Computed values

PET-OMAD-S (machine-learned potential) gives ZnPtHfSc (P4mm, tetragonal) an arithmetic mean of the Voigt and Reuss shear moduli of 42.97 GPa, an E_Hill of 114.2 GPa, a C11 of 140.2 GPa, a C12 of 106.6 GPa, a C13 of 87.35 GPa and a C33 of 155.5 GPa.
MACE-MPA-0 (machine-learned potential) predicts that ordered Ta0.5Nb0.5C (P-6m2, hexagonal) has an arithmetic mean of the Voigt and Reuss shear moduli of 77.41 GPa, an E_Hill of 212.9 GPa, a C11 of 392.4 GPa, a C12 of 328.2 GPa, a C13 of 146.2 GPa and a C33 of 537.0 GPa.
MACE-MPA-0+D3(BJ) (machine-learned potential) predicts that PtSnHfSe6 (Cm, monoclinic) has an arithmetic mean of the Voigt and Reuss shear moduli of 18.93 GPa, an E_Hill of 48.84 GPa and a νH of 0.290.
PET-OMAD-S (machine-learned potential) predicts that B2 AgSc (Pm-3m, cubic) has an arithmetic mean of the Voigt and Reuss shear moduli of 32.17 GPa, an E_Hill of 85.75 GPa, a C11 of 107.4 GPa, a C12 of 74.56 GPa, a C44 of 50.31 GPa and an ω_max(Γ) of the simulation cell of 212.7 cm⁻¹.